Within PET-MAD-S 1.6 (machine-learned potential), Ti$_{3}$WRu$_{2}$ (P4/mmm) is found to have a lowest zone-center optical phonon frequency (negative if imaginary) of 93.75 1/cm.